Calculated properties

1. AgCu₂Bi₄ in R3̄m: r2SCAN a-axis length 4.529 Å, cell parameter along the c axis 29.15 Å, crystallographic density D_x 10.30 g/cm3, ⟨d_NN⟩ 2.803 Å, minimum distance from Bi to its nearest neighbors 2.830 Å, maximum first-shell Bi–neighbour separation r_max 3.484 Å
2. BaPbZr₂O₆ in Amm2: PBEsol (remark: doubtful) directionally averaged hole effective mass (harmonic mean) 1.624 m_e